Calculated properties

a constant relaxation time in r2SCAN with spin-orbit coupling predicts that molybdenum sulfide selenide [P-6m2] (temperature: 300, doping: 20) has a Seebeck coefficient with 10²⁰ electrons per cm³ at 300 K from the bands alone of -136 μV/K and a Seebeck coefficient with 10²⁰ holes per cm³ at 300 K from the bands alone of 157 μV/K.